Calculated properties

PBEsol ΔSCF on r2SCAN+rVV10 geometries run on bare Mo(110), surface Mo atom (bonded to 10 Mo, and to W of the adsorbate; level with the adsorbate-free surface's top heavy atom; one of 2 alike) beside reacted WCl5 (split into ClW (on Mo) and 4 × Cl (on Mo)), coverage 0.89 per nm² (remark: its lab check passed, but had no case like this; other products may be lower) finished: Mo 3d5/2 BE (vs. E_F, one-point calibration to experiment) = 227.47 eV, E_B(Mo 3d5/2) − E_B(substrate Mo 3d5/2) = -0.43 eV
ωB97M-V//ωB97X-D3(BJ) run on gaseous InEt, name: ethylindium (remark: more diffuse functions might bind the anion more) finished: In 5p character of the excess-electron orbital in the relaxed anion = 97 %, r_rms (added-electron orbital, anion at its optimized geometry) = 3.1 Å
ωB97M-V//ωB97X-D3(BJ) run on dissociative attachment of a free electron to HfHF (gas phase, products HfH⁻ and F) (remark: not checked against measurements; spin-contaminated) finished: thermodynamic energy threshold E_thr at 0 K = 6.54 eV
PBEsol run on Ta5B6 (space group Cmmm), r2SCAN structure, axes a < c < b finished: areal ballistic conductance for transport normal to the (001) plane = 0.573 ×10¹⁵ S/m², areal ballistic conductance for transport normal to the (100) plane = 0.618 ×10¹⁵ S/m², areal ballistic conductance for transport normal to the (010) plane = 0.565 ×10¹⁵ S/m², areal ballistic conductance for transport normal to the (110) plane = 0.620 ×10¹⁵ S/m², areal ballistic conductance for transport normal to the (101) plane = 0.580 ×10¹⁵ S/m², areal ballistic conductance for transport normal to the (011) plane = 0.573 ×10¹⁵ S/m²